L10 NbIr(101) surface, slab thickness = 4.6 Å; HISS (remark: doubtful: it includes the strain energy of another functional's geometry); surface energy 2.46 J m⁻²
Pt4NiCu5 [C2/m], (110) surface, 10.9 Å film; SevenNet-l3i5 (machine-learned potential); surface energy 1.86 J m⁻²
PtPd(11-20) surface [P-6m2], slab thickness = 4.1 Å; HSE12 (remark: doubtful: it includes the strain energy of another functional's geometry); surface energy 1.80 J m⁻²
In6Al7(10-11) surface [R-3m], slab thickness = 4.8 Å; PET-MAD-S 1.6 (machine-learned potential); surface energy 0.64 J m⁻²
Pb4CdS3Se2(11-20) surface [R3m], slab thickness = 8.3 Å; r2SCAN+rVV10+SOC (remark: doubtful: it includes the strain energy of another functional's geometry); surface energy 0.39 J m⁻²
CaHOF(100) surface [Pmn21], slab thickness = 7.0 Å; HSE; surface energy 0.73 J m⁻²
In4Bi(001) surface [C2/m], slab thickness = 16.5 Å; LDA (remark: doubtful: it includes the strain energy of another functional's geometry); surface energy 0.52 J m⁻²
Ca2SnTe3 [P-3m1], (11-20) surface, 6.7 Å film; r²SCAN; surface energy 0.63 J m⁻²
Y2PtAl [P4/mmm], (110) surface, 7.5 Å film; HSE (remark: doubtful: it includes the strain energy of another functional's geometry); surface energy 1.23 J m⁻²
PtNi3 [R-3m], (10-10) surface, 6.8 Å film; GGA-PBEsol; surface energy 2.28 J m⁻²
Au2CuSn3 [C2/m], (100) surface, 6.5 Å film; HSE (remark: doubtful: it includes the strain energy of another functional's geometry); surface energy 0.81 J m⁻²
CoV [Pm-3m], (110) surface, 10.1 Å film; SevenNet-l3i5 (machine-learned potential); surface energy 2.50 J m⁻²
Sr2Pd3(110) surface [Cmce], slab thickness = 7.2 Å; GGA-PBEsol; surface energy 1.11 J m⁻²
V10Mo(100) surface [C2/m], slab thickness = 10.6 Å; LDA (remark: doubtful: it includes the strain energy of another functional's geometry); surface energy 3.09 J m⁻²
Hf3RhCo2Al3 [P-62m], (10-10) surface, 17.8 Å film; GGA-PBEsol; surface energy 2.38 J m⁻²
NbNi3 [Pmmn], (001) surface, 4.5 Å film; GGA-PBEsol; surface energy 2.79 J m⁻²